Calculations on the etch step (*O)3SiF + HCl(g) → (*O)2SiClF + *OH (HCl breaking the Si-O back bond) on amorphous SiO₂ (4.1 OH/nm²) (1.45 nm² cell, Si site starting with one 1.59 Å bond to F and 1.60, 1.63 and 1.63 Å bonds to O) with r²SCAN+rVV10 (remark: one patch of a glass that a learned potential made; one site of one small amorphous model; the reference surface relaxed to a lower form; the surface is metastable, as it has a lower form) yield a zero-point energy contribution to the activation energy from the adsorbed state of 0.02 eV, a difference in zero-point vibrational energy between the transition state and the separated reactants of 0.07 eV, a zero-point energy contribution to the adsorption energy prior to reaction of 0.05 eV and a zero-point contribution to the reaction energy, referenced to the separated reactants and taken to the product of 0.11 eV.

Calculations on an O atom (bonded to 1 In and 3 Zn; 3.63 Å from the defect) at interstitial H (charge +1; as a hydroxyl; nearest metals Ga at 2.4 Å, In at 2.5 Å, In at 2.7 Å, In at 2.9 Å and In at 3.0 Å) in a-InGaZnO₄ with r2SCAN (remark: not checked against measurements; a learned potential made the glass; without the cell's charged background, about 0.2 eV higher per unit of positive charge; with the core hole its sign may differ) yield an initial-state O 1s core-level shift (CLS) from the mean O binding energy in the defect-free film of 0.13 eV and an initial-state ΔBE(O 1s) vs. the same atom without the defect of 0.20 eV.